DFT results

According to optB88-vdW, KPd2H (space group Fd-3m) has a ν_VRH of 0.376, an isotropic aggregate VP of 3.679 km s⁻¹, a S-wave velocity of the polycrystalline material of 1.638 km s⁻¹ and a θD from elastic constants of 211.8 K. According to HSE03, MgCdSeS (space group Pmm2) (-2.25% biaxial strain in the (001) plane, other dimensions held) has a computed band gap of 1.44 eV. According to PET-OMAD-S (machine-learned potential), AgBS2 (space group P2_1) (remark: without LO-TO splitting) has a highest phonon wavenumber at q = 0 (without LO–TO splitting) of 893 cm-1. According to optPBE-vdW, Ca2AuAg (space group P4/mmm) has a V/N of 24.7 Å³/atom. According to OFR2, SrPdMnGe2 (space group F222) has an electronic DOS in a window of about ±0.4 eV centered on the Fermi energy of 0.462 states/eV per atom, a spin polarization around the Fermi energy of 20.02 % and a highest spin magnetic moment among all atomic sites of 3.414 Bohr magnetons. According to GGA-PBEsol, CaPdO3 (space group P6_322) has a computed band gap of 1.62 eV. At the DD-RSH-CAM level, K2NaLuF6 (space group I4/m) shows a computed band gap of 13.43 eV. According to r²SCAN, SrCdH2O2F2 (space group Pm) has an average of the 6 shortest interatomic distances from the Sr site of 2.461 angstrom. At the r²SCAN+rVV10+SOC level, Hf3Ti3Mo2WCu3 (space group Imm2) shows an electronic DOS in a window of about ±0.4 eV centered on the Fermi energy of 0.705 states/eV per atom. According to GGA-PBEsol, Al3PSb2 (space group I-4m2) (under 1.5 GPa) has a computed band gap of 0.77 eV. At the optB88-vdW level, SrSnC (space group P4/nmm) (lattice fixed to that of SrSnN) shows an electronic DOS in a window of about ±0.2 eV centered on the Fermi energy of 0.369 states/eV per atom. At the EAM (force field) level, TiPt2Cu (space group I4/mmm) shows a Hill-averaged shear modulus GH of 58.82 GPa, a VRH-averaged elastic modulus E of 161.2 GPa, an elastic stiffness constant C11 of 245.0 GPa, an elastic stiffness constant C12 of 184.5 GPa, an elastic stiffness constant C13 of 186.4 GPa and an elastic stiffness constant C33 of 264.7 GPa.